Computed values

compound & space group & system & theory & remark & result \\
\hline
a free-standing (111) film of 5 cation layers cut from polar orthorhombic (Pca21) HfO2 & - & polar axis c, with 4 H2O taken up on each face and 1 × (H⁺ taken off on the positive face and H⁺ added on the negative face) per 45 Å² cell & r2SCAN+rVV10 & not checked against measurements & mean bond length of OH bound to 2 cations (at the polarization's positive face) 2.17 Å; mean Bader charge of OH bound to 2 cations (at the polarization's positive face) -0.69 e; mean bond length of H2O bound to 1 cation (at the polarization's positive face) 2.28 Å; mean Bader charge of H2O bound to 1 cation (at the polarization's positive face) -0.01 e \\
InGaZnO4 & P2/m & Li on Zn's site, Ga and Zn ordered in rows, charge +1, spin 1, about C1 symmetry, nucleus: Ga with 4 O at 1.84 to 1.87 Å, 2.66 Å from the atom with the most spin & DD-PBE0 on HSE06 geometries & - & quadrupole coupling eQVzz/h of ⁶⁹Ga 8.29 MHz; net spin on the atom (in its Voronoi cell) -0.004 electrons \\
hydroxylated α-Al₂O₃ substrate, (0001) face, bridging OH site density 15.3 nm⁻² & - & reaction O-H* + O-SiH3* → (O)2SiH2* + H2 (later ligand exchange; following O-H* + SiH3(NiPr2) → O-SiH3* + HNiPr2; the grafted Si is bonded to one O of the surface), periodic surface cell, 1.37 nm² & r2SCAN+rVV10 & not checked against measurements & reaction energy (to the separated products) -0.26 eV; reaction energy (to the adsorbed products, before desorption) -0.33 eV; desorption energy of the gaseous product 0.08 eV \\
gaseous Ir(OMe) & - & name: methoxoiridium & ωB97X-D3(BJ) & - & Hirshfeld charge on the Ir atom 0.12 e; Hirshfeld charge on the methoxo ligand -0.12 e; Hirshfeld spin population on the Ir atom 1.81; Hirshfeld spin population on the methoxo ligand 0.19 \\
bare Ru(0001) & - & surface Ru atom (bonded to 9 Ru, and to Cl of the adsorbate; level with the adsorbate-free surface's top heavy atom; one of 4 alike) beside intact adsorbed MoCl5, coverage 0.99 per nm² & r2SCAN on r2SCAN+rVV10 geometries & - & Bader charge of Ru (ground state) 0.06 e; Bader charge of Ru (with the core hole, counting its charge) -0.21 e \\
Mo(cyclo[CCHCHCHCH])(CO)2(NO) adsorbed on Mo(110) & - & - & optB88-vdW//rev-vdW-DF2 & the same calculation in rev-vdW-DF2 missed its lab check; a ligand is bound by another atom than usual; some starts fell apart, so it may be short-lived & formation energy (against Mo(s), CH4(g), H2O(g), NH3(g) and H2(g)) 6.03 eV \\
cubic indium sesquioxide & - & migration of the As interstitial, path: the lowest for long-range travel, charge +3 & HSE06 & a rival form or path lies close; not checked against measurements & migration volume (positive if pressure raises the barrier) 5.1 Å³; slope of the migration barrier with tensile biaxial strain in the (001) plane (minimum over orientations) -75 meV/%; slope of the migration barrier with tensile biaxial strain in the (001) plane (maximum over orientations) -44 meV/%; slope of the migration barrier with tensile strain under uniaxial stress along [110] (minimum over orientations) -77 meV/%; slope of the migration barrier with tensile strain under uniaxial stress along [110] (maximum over orientations) 44 meV/% \\
tetragonal Al₃Ti (titanium trialuminide) & I4/mmm & (101) surface, outer planes as cut: Al/Al/Al/Ti at depths of 0.0/0.9/1.8/2.6 Å, axes: 3.8 × 3.8 × 8.6 Å & optB88-vdW//rev-vdW-DF2 & not checked against measurements & work function 4.70 eV \\
silicon (100)-(2×1) with a single hydrogen on each dimer atom & - & etch step (*Si)2(*SiH)SiH + Cl2(g) → (*Si)(*SiH)SiHCl + *SiCl (Cl2 breaking the Si-Si back bond), 1.18 nm^2 surface supercell & HSE06-D3(BJ)//r2SCAN+rVV10 with a ωB97M-V cluster correction & not checked against measurements & adsorption energy before reaction (negative if bound) -0.19 eV \\
CH₂CHCCH adsorbed on the NiSi (010) facet terminated by nickel and silicon (b axis shortest, c axis longest) & - & - & detailed balance with unit sticking on optB88-vdW//rev-vdW-DF2 & the same calculation in rev-vdW-DF2 missed its lab check on binding energies & log10 of the desorption rate constant in s⁻¹ (200 °C) -15.2; log10 of the desorption rate constant in s⁻¹ (300 °C) -9.1; log10 of the desorption rate constant in s⁻¹ (400 °C) -4.9 \\
5-layer stack of WS2 in AbA CaC AbA BcB CaC stacking & - & site order: bottom to top, uppercase = anion & r2SCAN+rVV10 & - & spacing between the facing atomic planes of layers 1 and 2 (from the bottom) 3.131 Å; spacing between the facing atomic planes of layers 2 and 3 (from the bottom) 3.120 Å; spacing between the facing atomic planes of layers 3 and 4 (from the bottom) 3.119 Å; spacing between the facing atomic planes of layers 4 and 5 (from the bottom) 3.129 Å \\
gas-phase dissociative ionization e⁻ + OSiMe3 → Si(O)Me2⁺ + CH3 + 2 e⁻ & - & parent molecule: trimethylsiloxyl radical & r2SCAN-D4//ωB97X-D3(BJ) & not checked against measurements & thermochemical threshold energy at 0 K 10.32 eV \\
a-HfO₂ between two TiN(001) contacts (5.2 extra O/nm²) & - & Ti atom (bonded to 5 N at 2.05 to 2.13 Å; 2.2 Å from the defect's centre; 2.0 Å into the electrode from the electrode's outer plane) at an N vacancy (4.3 Å into the electrode from the electrode's outer plane) in a stack & r2SCAN ΔSCF & atoms' shifts narrowly missed their lab check; one small model of the interface; the stack has a lower, rebuilt form; includes a wider rearrangement of the stack & core-level Ti 2p binding-energy shift (relative to the same atom without the defect) -0.49 eV \\
α-quartz silicon dioxide & - & point defect Se_O, spin magnetic moments of 1 and 0 μB in charge states -1 and -2, respectively, metastable in charge state -2 & DD-r2SCAN & one charge is never the lowest (negative U); it has rearranged away from the named sites; such values missed their lab check & vertical photoionization energy (electron release from charge -2) 4.33 eV; vertical emission energy if radiative (hole capture at charge -2) 6.25 eV \\
pseudomorphic ruthenium on vanadium (110) & - & - & r2SCAN+rVV10 & - & lower principal misfit strain (positive if stretched) (against its own hcp (0001)) -9.9 %; higher principal misfit strain (positive if stretched) (against its own hcp (0001)) 10.3 %; biaxial misfit strain (positive if stretched) (against bcc (110) at the same volume per atom) -0.6 % \\
In-doped wurtzite Al₀.₇₅Sc₀.₂₅N with In on 16.7% of cation sites & - & unstressed, disorder represented by a single Al₂₈Sc₁₂In₈N₄₈ quasirandom cell & r2SCAN+rVV10 & - & effective coordination number of Al 4.0; mean bond length of Al 1.909 Å; effective coordination number of In 4.0; mean bond length of In 2.130 Å; effective coordination number of Sc 4.0; mean bond length of Sc 2.083 Å \\
adsorbed SiH on the (111) surface of platinum & - & cell cross-section 1.29 nm^2 & rev-vdW-DF2 & the surface itself rearranges; at best metastable in rev-vdW-DF2; may be far too high, as forms that rebuild the surface were set aside & work function (9.3 per nm²) 4.39 eV; mean Bader charge per adsorbate (9.3 per nm²) 1.19 e; work function (10.1 per nm²) 4.35 eV; mean Bader charge per adsorbate (10.1 per nm²) 1.19 e \\
hexagonal SrNi₂Ge & P6₃/mmc & monocrystalline, zero surface specularity, mean over crystallographic orientations & r2SCAN + a Boltzmann size-effect model & not checked against measurements; its bulk resistivity comes from a calculation that missed its lab check & thin-film resistivity at 295 K (5 nm thick) 83.9 μΩ cm; thin-film resistivity at 295 K (10 nm thick) 60.2 μΩ cm; thin-film resistivity at 295 K (20 nm thick) 47.7 μΩ cm; thin-film resistivity at 295 K (50 nm thick) 40.4 μΩ cm \\
La-doped wurtzite Al₀.₇₅Sc₀.₂₅N with La on 8.33% of cation sites & - & (0001) thin film under +2% biaxial strain, one quasirandom Al₃₂Sc₁₂La₄N₄₈ supercell, monodomain state & r2SCAN+rVV10 & this method missed its lab check & piezoelectric constant d33,f of a clamped film (along its normal) 13.81 pm/V \\
Ru(0001) surface covered by disordered RuO₂ with 3.8 OH/nm² (Ru native-oxide model) & - & reaction AcOH → OAc* + H* (by O-H scission; AcOH = acetic acid), simulation cell cross-section 1.57 nm² & r2SCAN+rVV10 & one patch of a glass that a learned potential made; the saddle may be that of another motion & H-O distance at the transition state (a bond that the reaction forms) 2.18 Å; O-H distance at the transition state (a bond that the reaction breaks) 0.98 Å; lower bound on the transition state's imaginary frequency 90 cm-1 \\
Sc-doped wurtzite AlN with Sc on 33.3% of cation sites & - & (0001) layer biaxially strained by +2%, one Al₃₂Sc₁₆N₄₈ quasirandom cell, no configurational averaging & r2SCAN+rVV10 & not checked against measurements & longitudinal sound speed along c at open circuit 8.53 km/s \\
the aqueous equilibrium [SbF2(OH)(H2O)2] ⇌ [SbF2(OH)2]⁻ + H2O + H⁺ & - & - & ωB97M-V/SMD//B3LYP-D4 with 12 explicit outer waters & this method missed its lab check; the method's mean absolute error on like measurements is 1.6 log units; a structure keeps a stray imaginary mode & pKa at 25 °C 4.5; standard Gibbs energy of reaction at 25 °C 25.5 kJ/mol \\